Calculated properties

InGaZnO4 in a low-density amorphous state at 4.75 g/cm³, O atom (bonded to 2 In and 2 Zn; 2.95 Å from the defect) at an O vacancy holding one H (charge -1; as H on metal; the missing O was bonded to 2 In, 1 Ga and 1 Zn; nearest metals Ga at 1.7 Å, Zn at 2.6 Å, In at 2.6 Å, In at 3.0 Å and Zn at 3.4 Å) by r²SCAN (remark: not checked against measurements; a learned potential made the glass; it may ionize in a larger cell; metals trap two of the electrons, and in HSE06 such forms are almost never as stable as charge +1; includes a lasting rearrangement of the glass; without the cell's charged background, about 0.2 eV higher per unit of positive charge; with the core hole its sign may differ) -> initial-state ΔBE(O 1s) vs. the O mean in the defect-free film 0.50 eV, initial-state contribution to the O 1s binding energy shift, referenced to the same atom with no defect present 0.32 eV